First-principles data

Crystal & Symmetry & System & Theory & Result \\
\hline
RuTaO₅ & Pbam & - & r²SCAN & stabilisation energy of the lowest-energy order found (collinear or non-collinear) with respect to the candidate's own magnetic order 0.0 meV per magnetic atom; energy gain of noncollinear order at fixed geometry 0.0 meV per magnetic atom; noncollinear stabilization energy relative to the most stable collinear configuration 0.0 meV per magnetic atom; E(lowest coplanar or collinear) − E(noncoplanar) 0.0 meV per magnetic atom; ΔE = E(FM) − E(lowest order, noncollinear included) 77 meV per magnetic atom; magnetisation μ₀M with spins free to rotate 0.00 T \\
CoBe₃ & Pm3̄m & - & PBEsol & atomic volume 8 Å³ per atom \\
Tl₂Ca₂O₅ & Cmcm & - & r²SCAN & total magnetic moment per atom 0.0 Bohr magnetons per atom \\
InW₃O₉ & Cm & spin polarization neglected & r²SCAN & atomic volume 14 Å³ per atom \\
NiBSb2 & P2/m & - & r²SCAN+rVV10 & atomic volume 18 Å³ per atom \\
BaVO₃ & P6₃/mmc & - & r²SCAN & rigidity modulus 73 GPa; Young modulus 186 GPa \\
Ba₃SrCu₂Se₄ & P3 & - & r²SCAN & volumetric mass density 5.18 g/cc; ΔE vs. competing phases 63 meV per atom; crystal binding energy relative to isolated atoms 4.43 eV/atom; Fermi-level density of states 0.07 per eV per atom \\
AlVO₃ & R3c & - & r²SCAN+U & largest local moment 1.56 Bohr magnetons; saturation magnetic polarisation J_s 0.50 T; lowest energy among non-FM spin configurations, referenced to FM 8.1 meV per magnetic atom \\